First-principles data

With r²SCAN+rVV10, we obtain for KPdInCl6 (P312) a volume of 28 Å³ per atom.
Calculations on Ga5 La2 Pt4 (Fmmm) with r2SCAN yield a volume of 19 Å³ per atom.
With r2SCAN, we obtain for Au1 Rh2 Zn8 (C2/m) a volume of 14 Å³ per atom.
Calculations on CsHg2AuBr8 (P-1) with r²SCAN+rVV10 yield a volume of 35 Å³ per atom.
With r2SCAN, we obtain for Ta6RhAu (Pm-3) a volume of 17 Å³ per atom.
With r²SCAN+U, we obtain for Eu4 Ni1 O12 Re2 (R3m) a volume of 12 Å³ per atom.
With r2SCAN, we obtain for Cs1 Gd1 O2 (R-3m) a volume of 19 Å³ per atom.
With r²SCAN+rVV10, we obtain for C14H12F2MgO6 (P21/c) a volume of 10 Å³ per atom.
Calculations on Au1 Mg1 Y1 (P-62m) with r2SCAN yield a volume of 23 Å³ per atom.
Calculations on F7 Fr3 Np1 (Cm) with r2SCAN yield a volume of 26 Å³ per atom.
With r2SCAN, we obtain for Al1 Ge1 Pt4 Sc2 (Amm2) a volume of 16 Å³ per atom.
Calculations on CsKPo4 (P4/mmm) with r²SCAN+rVV10 yield a volume of 44 Å³ per atom.
With r²SCAN+rVV10, we obtain for NiRu3Sb12 (R-3) a volume of 25 Å³ per atom.
Calculations on Al4 Fe1 Rh3 (P4/mmm) with r2SCAN yield a volume of 13 Å³ per atom.
With r2SCAN, we obtain for SrPtSi3 (I4mm) a volume of 18 Å³ per atom.
Calculations on In1 Ir1 O6 Sc1 (P-31c) with r2SCAN yield a volume of 12 Å³ per atom.
With r²SCAN+rVV10, we obtain for Br4 F2 K2 Nb1 (C2/m) a volume of 27 Å³ per atom.
With r2SCAN, we obtain for Al11 Cu1 Mg17 (Cm) a volume of 19 Å³ per atom.
With r²SCAN+rVV10, we obtain for Eu2SeI2 (R-3m) a volume of 36 Å³ per atom.
With r2SCAN, we obtain for B2 P1 Ta3 (P63/mmc) a volume of 13 Å³ per atom.
Calculations on Sr3Ca2Ag4 (C2/m) with r2SCAN yield a volume of 32 Å³ per atom.
With r2SCAN, we obtain for Hf1 Ir6 Sc1 (P4/mmm) a volume of 15 Å³ per atom.
With r2SCAN, we obtain for Co1 Sc1 Sn4 (I4/mcm) a volume of 22 Å³ per atom.
With r2SCAN, we obtain for PtZnAl2 (Cmcm) a volume of 16 Å³ per atom.